Computed values

1. α-Al2O3 [R-3c], C on Al's site next to La on Al's site, charge +2, spin 1/2, about C1 symmetry, nucleus: O with 4 Al at 1.85 to 1.98 Å, 4.83 Å from the atom with the most spin: HSE06 ¹⁷O Fermi contact term -3.34 MHz, A_dip(¹⁷O) (A∥ = A_iso + 2A_dip) -3.16 MHz, ¹⁷O NQCC 2.22 MHz, EFG asymmetry parameter η 0.52, spin-up minus spin-down electron count in the atom's Voronoi cell 0.017 electrons, site-projected net spin of s character (PAW sphere) 0.001 electrons
2. the reaction Ru(C2H5)F4* → Ru(C2H4)F4* + H* on Al/Ru-terminated RuAl(110): optB88-vdW//rev-vdW-DF2 (remark: the same calculation in rev-vdW-DF2 missed its lab check) activation energy from the adsorbed reactant 1.07 eV
3. the aqueous oxidation of the Ge-Ge bond of Ge(OGeH3)2(GeH3)-GeH3 (a cluster model of germanium under its native oxide) by HO2⁻, 3 further explicit waters, etchant at 1 mol/L, multistep oxidation: ωB97M-V/SMD//B3LYP-D4 (remark: this method missed its lab check) relative Gibbs energy of the pre-reactive complex (25 °C, separated reactants as zero) 19.1 kJ mol⁻¹, ΔGIM relative to the sum of the isolated reactants (adduct intermediate, T = 25 °C) 14.4 kJ mol⁻¹, ΔG(isolated reactants → TS2) at 25 °C (Ge-O forms while Ge-Ge and O-O break in TS2) 74.4 kJ mol⁻¹, free energy of the product complex with respect to the isolated reactants at 25 °C -364.6 kJ mol⁻¹
4. TiAl3 [I4/mmm], Cd migration by the vacancy mechanism, on Al's site, paired with a vacancy of Al: optB86b-vdW on r²SCAN geometries (remark: not checked against measurements; the host rearranges differently round the pair and the lone vacancy; in the lowest pair an atom of Ti has filled the Al vacancy and left its own site empty) solute–vacancy binding energy (positive = attractive) 0.26 eV
5. amorphous SiO2 (low density), reaction Si-O + NH3 → Si-NH2 + H-O of one molecule with one Si-O bond, for one 1.63 Å Si–O bond chosen for its low-energy transition state, attacked Si coordinated by 4 O, leaving O by 2 Si, Si–O–Si angle 125°: transition-state theory on r²SCAN+rVV10 (remark: not checked against measurements; the glass is a bond-switching model; may be several orders of magnitude too high; no tunnelling or back reaction) log₁₀ of the elementary-step rate constant in s⁻¹ once the molecule has reached the bond, at 25 °C -10.4, lg r at 25 °C (reaction frequency r per bond in s⁻¹, gas uptake equilibrated at 1 bar) -10.4
6. bare (110) face of InP, S atom (in SH; bonded to H, and to In of the surface) of the adsorbed product of the step H2S → SH* + H* (H2S dissociates at a bond to H), areal coverage of 0.68 per square nanometer: r²SCAN ΔSCF on r²SCAN+rVV10 geometries (remark: its lab check passed, but had no case like this; the product may have lower forms) S 2p3/2 binding energy (referenced to the vacuum level of the adsorbate-free surface, calibrated to one measured line) 166.09 eV
7. Zn-substituted rocksalt MgO (8 Zn_Mg per 16-f.u. cell), single stress-free SQS cell, P1: r²SCAN+rVV10 (remark: not checked against measurements) mean bond distance around Zn 2.124 Å, minimum bond length around Zn 2.106 Å, effective co-ordination number of zinc 6, maximum displacement of zinc atoms from their ideal sites 0.01 Å, mean bond distance around Mg 2.100 Å, minimum bond length around Mg 2.086 Å
8. monoclinic HfO2 [P21/c], N on O's site next to N on O's site, on the O site with 4 Hf neighbours at a mean 2.20 Å and the O site with 4 Hf neighbours at a mean 2.20 Å, net spin 1 μB at charge -1 and 0 μB at charge -2, in a metastable form at charge -2: DD-r²SCAN (remark: one charge is never the lowest (negative U); the pair isn't bound at some charges; the host also self-traps holes; such values missed their lab check) vertical luminescence energy for valence-band hole capture, initial defect charge -2 1.42 eV, vertical absorption energy for exciting a valence band electron to the defect at charge -1 3.67 eV
9. Si(100)-(2×1), with one NH2 and one H on each dimer, and every NH2 on the same side of the row, reaction N-H* + Ti(NMe2)4 → N-Ti(NMe2)3* + HNMe2 (first ligand exchange), 1.18 nm² cell: r²SCAN+rVV10 final-state Ti–N bond length (new bond) 1.96 Å
10. gaseous Al(N(CH3)2)2(PH2): ωB97X-D3(BJ) μ_tot 1.72 D
11. IrAl [Pm-3m, no. 221], nickel diffusion by exchange with a vacancy, occupying the Ir lattice site, associated with a missing Ir atom: optB86b-vdW on r²SCAN geometries (remark: not checked against measurements; may not be converged with the cell's size) solute–vacancy binding energy (positive = attractive) -0.14 eV
12. molybdenum disilicide [I4/mmm, no. 139], brittle cleavage along a (001) sheet of S solutes occupying Si lattice sites, C11b structure, 2.44 S per nm² or 1 per 4 primitive cells of the plane, charge-neutral cell, cleaved between atomic planes 1.33 Å apart, Si-terminated on both sides: r²SCAN+rVV10 on r²SCAN geometries (remark: not checked against measurements) change in unrelaxed cleavage energy per S atom with respect to the pristine crystal -2.45 eV, maximum traction under rigid separation (estimated at the r2SCAN peak-traction opening) 31.1 GPa, relative change in maximum cleavage stress with respect to the pristine crystal, estimated at the separation where the r²SCAN traction peaks -14.3 %
13. the reaction RhCl(CO)2* + O* → RhCl(CO)* + CO2* on Rh(100): RPBE//rev-vdW-DF2 (remark: the saddle is only one stage's, and another may be higher; a lower path, on which other bonds change too, may exist; DFT didn't follow the whole path) barrier height from the separately adsorbed reactants 1.30 eV
14. aqueous-phase Si–H scission by OH⁻ in the SiH(SiH3)F-H cluster model of Si, 3 additional explicit H₂O, etchant at 1 mol L⁻¹, associative reaction path: r²SCAN-D4/SMD//B3LYP-D4 (remark: this method missed its lab check; no saddle was found, so a constrained structure stands in for it) free energy of TS1 (Si–O formation with H transfer) relative to the isolated reactants at 25 °C 28.4 kJ mol⁻¹, Gibbs energy at 25 °C of the second transition state, where the silicon–hydrogen bond breaks, referenced to infinitely separated reactants 13.1 kJ mol⁻¹
15. aqueous cleavage of the Si-N bond of Si(OSiH3)2(NH2)-NHSiH3 (a cluster model of silicon oxynitride) by HO2⁻ (keeping its O-O bond), 3 additional explicit H₂O, etchant at 1 mol L⁻¹, associative reaction path: PBE0-D3(BJ)/SMD//B3LYP-D4 (remark: this method missed its lab check; probably overstates the barrier, as another protonated group would leave first; ωB97M-V's Si-N barriers are far below those from measured etch rates) Gibbs free energy barrier at 25 °C (largest rise from the reactants or any preceding minimum, including off-path minima) 42.8 kJ mol⁻¹, log10 of the pseudo-first-order Eyring rate constant per bond in s⁻¹ at 25 °C and 1 mol/L etchant 5.3
16. gaseous Si(nBu)F3, name: butyltrifluorosilane: CCSD(T)//ωB97X-D3(BJ) (remark: the ion is at best metastable; a dipole-bound anion wouldn't show in this basis) adiabatic electron affinity EA_ad -1.02 eV